Calculated properties

r2SCAN meta-GGA predicts that Cu$_7$ZnAl$_4$ (P$\bar{1}$) has a plasma frequency of 6.84 eV, a rms Fermi velocity of 11.0 ×10⁵ m/s, a resistivity times mean free path of 12.1 ×10⁻¹⁶ Ω m², a lowest plasma frequency of 6.32 eV, a highest plasma frequency of 7.62 eV and a resistivity times mean free path along best axis of 10.1 ×10⁻¹⁶ Ω m².